crystal	case	theory	result
pristine W(110)	tetrakis(dimethylamido)hafnium adsorbed on a full inhibitor layer of thiophene (bound by thiophene → C4H4S*; 2.7 per nm²), simulation cell cross-section 1.48 nm²	r2SCAN+rVV10	closest H···H contact between the adsorbed molecule and the inhibitor layer 2.08 Å; precursor Hf height above the top non-hydrogen atom of the undisturbed layer 3.4 Å; sum of the Bader net atomic charges over the adsorbed molecule -0.01 e
clean TiN(100)	bis(ethylcyclopentadienyl)ruthenium adsorbed on a full inhibitor layer of butanal (bound by butanal → C4H7O* + ½ H2; 5.6 per nm²), less one molecule per cell,, simulation cell cross-section 1.78 nm²	r2SCAN+rVV10	closest H···H contact between the adsorbed molecule and the inhibitor layer 2.23 Å; precursor Ru height above the top non-hydrogen atom of the undisturbed layer 1.6 Å; sum of the Bader net atomic charges over the adsorbed molecule 0.01 e